Simulation summary

(11-20) CdMnSe<sub>2</sub> surface (space group R3m), 6.4 Å thin film by PBE → calculated band gap 0.31 eV
TiO2 (space group Pnma), (001) surface, 4.5 Å film by Buckingham (force field) → surface energy 0.74 J/m² [measured: TiO2 (rutile, P42/mnm): mean surface energy = 2.2 J/m² (surface enthalpy)]
Bi2Sb2SeSTe4, ultrathin sheet by PBE+D3(BJ) → CBM effective mass 0.10 m_0
RhAl<sub>3</sub> (space group Pm-3m), Ga<sub>Al</sub> defect, 1-in-24 replacement by PBE → density of states within about 0.4 eV of the Fermi energy 0.316 states/eV per atom